{"formula": "BaYAgSe3", "sg": "#63", "case": "T/K = 300", "xc": "r2SCAN+rVV10", "κL [W/(m K)]": 1.8, "phonon thermal conductivity of the isotopically pure crystal [W/(m K)]": 1.9, "lattice thermal conductivity including grain-boundary scattering (100 nm grains) [W/(m K)]": 1.4, "lattice thermal diffusivity [mm²/s]": 1.2, "volumetric heat capacity at constant volume [MJ/(m³ K)]": 1.51, "anharmonic phonon linewidth as a percentage of phonon frequency (weighted by heat capacity)": 2.1}
{"formula": "ScHfTaO6", "sg": "#102", "case": "T/K = 600", "xc": "r²SCAN", "κL [W/(m K)]": 4.8, "phonon thermal conductivity of the isotopically pure crystal [W/(m K)]": 4.8, "lattice thermal conductivity including grain-boundary scattering (100 nm grains) [W/(m K)]": 3.7, "lattice thermal diffusivity [mm²/s]": 1.5, "volumetric heat capacity at constant volume [MJ/(m³ K)]": 3.17, "anharmonic phonon linewidth as a percentage of phonon frequency (weighted by heat capacity)": 4.6}
{"formula": "ordered CuGa0.5Al0.5S2", "sg": "#82", "case": "T/K = 300", "xc": "r²SCAN", "κph ∥ a [W/(m K)]": 8.3, "κL,b [W/(m K)]": 8.3, "κph ∥ c [W/(m K)]": 8.0}
{"formula": "Na3VO4·3H2O", "sg": "#146", "case": "T/K = 300", "xc": "r²SCAN", "κph ∥ a [W/(m K)]": 1.6, "κL,b [W/(m K)]": 1.6, "κph ∥ c [W/(m K)]": 1.9}
{"formula": "YLF (LiYF4)", "case": "T/K = 600", "xc": "r²SCAN", "κL [W/(m K)]": 2.9, "phonon thermal conductivity of the isotopically pure crystal [W/(m K)]": 2.9, "lattice thermal conductivity including grain-boundary scattering (100 nm grains) [W/(m K)]": 2.5, "lattice thermal diffusivity [mm²/s]": 0.89, "volumetric heat capacity at constant volume [MJ/(m³ K)]": 3.32, "anharmonic phonon linewidth as a percentage of phonon frequency (weighted by heat capacity)": 5.2}
{"formula": "Na2Ti6O13", "sg": "C2/m", "case": "at 300 K", "xc": "r²SCAN", "κph ∥ a [W/(m K)]": 1.3, "κL,b [W/(m K)]": 2.5, "κph ∥ c [W/(m K)]": 2.2}
{"formula": "AgZnCrF6", "sg": "#163", "case": "T/K = 300", "xc": "r2SCAN+U", "κph ∥ a [W/(m K)]": 2.0, "κL,b [W/(m K)]": 2.0, "κph ∥ c [W/(m K)]": 0.99}
{"formula": "TlHoS2", "sg": "R-3m", "case": "at 300 K", "xc": "r2SCAN+rVV10", "κph ∥ a [W/(m K)]": 2.4, "κL,b [W/(m K)]": 2.4, "κph ∥ c [W/(m K)]": 1.4}
{"formula": "monoclinic Gd2O3", "sg": "C2/m", "case": "at 300 K", "xc": "r²SCAN", "κph ∥ a [W/(m K)]": 3.1, "κL,b [W/(m K)]": 3.2, "κph ∥ c [W/(m K)]": 2.4, "observed": "Gd2O3 (Ia-3): thermal conductivity = 0.1 W/(cm K), or 10 W/(m K)"}
{"formula": "CaYRh2Zn", "sg": "Imm2", "case": "at 600 K", "xc": "r²SCAN", "remark": "metallic, and in good metals electrons carry most of the heat; the lattice part leaves out scattering by electrons, so may be too high", "κph ∥ a [W/(m K)]": 1.9, "κL,b [W/(m K)]": 1.5, "κph ∥ c [W/(m K)]": 1.5}
{"formula": "Cu2CdGeSeS3", "sg": "#8", "case": "T/K = 300", "xc": "r²SCAN", "κph ∥ a [W/(m K)]": 4.8, "κL,b [W/(m K)]": 4.5, "κph ∥ c [W/(m K)]": 3.9}
{"formula": "BaAs2O6", "sg": "#162", "case": "T/K = 300", "xc": "r²SCAN", "κL [W/(m K)]": 11, "phonon thermal conductivity of the isotopically pure crystal [W/(m K)]": 11, "lattice thermal conductivity including grain-boundary scattering (100 nm grains) [W/(m K)]": 8.0, "lattice thermal diffusivity [mm²/s]": 5.1, "volumetric heat capacity at constant volume [MJ/(m³ K)]": 2.17, "anharmonic phonon linewidth as a percentage of phonon frequency (weighted by heat capacity)": 1.0}
{"formula": "Sr2LaPtO6", "sg": "P21/c", "case": "at 300 K", "xc": "r²SCAN", "κph ∥ a [W/(m K)]": 2.2, "κL,b [W/(m K)]": 2.2, "κph ∥ c [W/(m K)]": 2.4}
{"formula": "Ca3Al2As4", "sg": "C2/c", "case": "at 300 K", "xc": "r²SCAN", "κph ∥ a [W/(m K)]": 2.1, "κL,b [W/(m K)]": 2.3, "κph ∥ c [W/(m K)]": 1.8}
{"formula": "Bi2Mg4O9", "sg": "#165", "case": "T/K = 600", "xc": "r²SCAN", "κL [W/(m K)]": 3.8, "phonon thermal conductivity of the isotopically pure crystal [W/(m K)]": 3.8, "lattice thermal conductivity including grain-boundary scattering (100 nm grains) [W/(m K)]": 2.7, "lattice thermal diffusivity [mm²/s]": 1.1, "volumetric heat capacity at constant volume [MJ/(m³ K)]": 3.35, "anharmonic phonon linewidth as a percentage of phonon frequency (weighted by heat capacity)": 3.1}
{"formula": "Sn2P2S6", "sg": "#14", "case": "T/K = 300", "xc": "r²SCAN", "κL [W/(m K)]": 0.49, "phonon thermal conductivity of the isotopically pure crystal [W/(m K)]": 0.49, "lattice thermal conductivity including grain-boundary scattering (100 nm grains) [W/(m K)]": 0.44, "lattice thermal diffusivity [mm²/s]": 0.32, "volumetric heat capacity at constant volume [MJ/(m³ K)]": 1.50, "anharmonic phonon linewidth as a percentage of phonon frequency (weighted by heat capacity)": 6.7, "observed": "Sn2P2S6 (Pc): thermal conductivity = 0.5 W/(m K) (single crystal, 298 K, component along Cartesian axis 1)"}